| Crystal | Symmetry | Theory | Remark | Result |
|---|---|---|---|---|
| HfSiC₂ | R3m, rhombohedral | vdW-DF-cx | - | calculated band gap 1.2 eV |
| TiSSe | P6̄m2, hexagonal | GFN1-xTB (tight binding) | doubtful: it relaxed to a cell whose proportions differ from the given one's by over 8% | volume 18 A^3/atom |